Compound  Symmetry  Case  Theory  Result
Al5InP3As3  Cm, monoclinic  (010)-oriented surface, 12.0 Å slab  GGA-PBEsol  mean distance to the nearest neighbour 2.393 Å; distance between the film's outermost nuclei 10.97 Å; shortest distance between two atoms 2.340 Å
Cd2SSe  R3m  (11-20) surface, 6.4 Å film  GGA-PBE  mean distance to the nearest neighbour 2.546 Å; distance between the film's outermost nuclei 4.739 Å; shortest distance between two atoms 2.489 Å
GaAl2N3  -  thin (010)-oriented layer, approx. thickness: 14 Å, orientation: {110} (parent cubic basis), substitution: Y for outermost Al  GGA-PBEsol  mean distance to the nearest neighbour 1.932 Å; height between the outermost atoms 13.24 Å; distance from a replaced site to the nearest atom of the rest of the film 2.136 Å
Li2IrGa  F-43m, cubic  (110)-oriented surface, 10.5 Å slab  GGA-PBEsol  mean distance to the nearest neighbour 2.504 Å; distance between the film's outermost nuclei 9.319 Å; shortest distance between two atoms 2.454 Å
AuIn2  -  thin (110)-oriented layer, approx. thickness 9 Å, Pt instead of the outermost Au  GGA-PBEsol  mean distance to the nearest neighbour 2.735 Å; height between the outermost atoms 6.952 Å; distance from a replaced site to the nearest atom of the rest of the film 2.675 Å
InCu3O2  R-3m, rhombohedral  (0001)-oriented surface, 6.5 Å slab  GGA-PBEsol  mean distance to the nearest neighbour 1.923 Å; distance between the film's outermost nuclei 4.172 Å; shortest distance between two atoms 1.836 Å
ordered Ga0.8Al0.2Sb  R3m, rhombohedral  (11-20)-oriented surface, 6.6 Å slab  GGA-PBE  mean distance to the nearest neighbour 2.688 Å; distance between the film's outermost nuclei 4.930 Å; shortest distance between two atoms 2.674 Å
ordered CdS0.4Se0.2Te0.4  R3m, rhombohedral  (11-20)-oriented surface, 4.3 Å slab  GGA-PBEsol  mean distance to the nearest neighbour 2.538 Å; distance between the film's outermost nuclei 3.096 Å; shortest distance between two atoms 2.451 Å
ZnGeN2  R3m  (11-20) surface, 6.4 Å film  GGA-PBEsol  mean distance to the nearest neighbour 1.849 Å; distance between the film's outermost nuclei 5.326 Å; shortest distance between two atoms 1.765 Å
HfTiN  Cmmm, orthorhombic  (100)-oriented surface, 13.9 Å slab  GGA-PBEsol  mean distance to the nearest neighbour 2.109 Å; distance between the film's outermost nuclei 12.93 Å; shortest distance between two atoms 1.998 Å
B1 barium sulphide  -  (110)-oriented surface, 13.7 Å slab  GGA-PBEsol  mean distance to the nearest neighbour 3.057 Å; distance between the film's outermost nuclei 10.99 Å; shortest distance between two atoms 3.021 Å
NiAgAl2  C2/m  (010) surface, 5.7 Å film  GGA-PBE  mean distance to the nearest neighbour 2.505 Å; distance between the film's outermost nuclei 4.304 Å; shortest distance between two atoms 2.412 Å
NiSi2  Fm-3m  (110) surface, 7.7 Å film  GGA-PBE  mean distance to the nearest neighbour 2.335 Å; distance between the film's outermost nuclei 5.754 Å; shortest distance between two atoms 2.294 Å
FeNi2Zn  Pmmm, orthorhombic  (110)-oriented surface, 8.1 Å slab  GGA-PBEsol  mean distance to the nearest neighbour 2.412 Å; distance between the film's outermost nuclei 6.539 Å; shortest distance between two atoms 2.382 Å
Al6AsP2Sb3  Cm, monoclinic  (010)-oriented surface, 6.2 Å slab  GGA-PBEsol  mean distance to the nearest neighbour 2.444 Å; distance between the film's outermost nuclei 4.960 Å; shortest distance between two atoms 2.332 Å
Fe2VSe4  C2/m, monoclinic  2D sheet, 2 layers thick  rev-vdW-DF2  mean distance to the nearest neighbour 2.457 Å; height between the outermost atoms 9.553 Å; mean spacing of the layers 6.253 Å